Computed values

| Formula | System | Method | Length of the new Si-Si bond in the product [Å] | Length of the new Br-Si bond in the product [Å] |
|---|---|---|---|---|
| otherwise H-covered Si(110) | reaction SiH2Br2(g) → SiH2Br* + Br* (dissociative adsorption) at two bonded surface atoms (bare Si and bare Si), 1.25 nm² cell | r2SCAN+rVV10 | 2.36 | 2.26 |